Simulation summary

Formula, Space group, Functional, ΔHf [eV/atom]
SnGeSb₂Se₅, "Cm, monoclinic", MACE-MPA-0 (machine-learned potential), -0.3